| Compound | Symmetry | Case | Functional | Remark | Principal ⁹⁵Mo hyperfine value (smallest in size) [MHz] | Principal ⁹⁵Mo hyperfine value (middle in size) [MHz] | Principal ⁹⁵Mo hyperfine value (largest in size) [MHz] | Core-polarization part of the isotropic ⁹⁵Mo hyperfine coupling [MHz] |
|---|---|---|---|---|---|---|---|---|
| bixbyite In2O3 | Ia-3 | pair made of interstitial O and Mo substituting for In, charge 0, spin 1/2, on the In site with 6 O at a mean 2.19 Å, about C1 symmetry, nucleus: Mo with 7 O at 1.80 to 2.38 Å, part of the defect and with the most spin | HSE06 | transition-metal guests' couplings missed their lab check; the orbital term is left out, and may be large | 54.7 | 62.7 | 164 | 19.4 |